crystal; case; theory; mean Born effective charge of Mg [e]; mean Born effective charge of Hf [e]; mean Born effective charge of O [e]
magnesium-doped HfO2 in the polar Pca2_1 phase, Mg on 3.12% of cation sites with compensating V_O on 1.56% of O sites; (001)-oriented film at -2% biaxial strain, single Hf31MgO63 special quasirandom structure; r2SCAN+rVV10; 2.25; 5.17; -2.58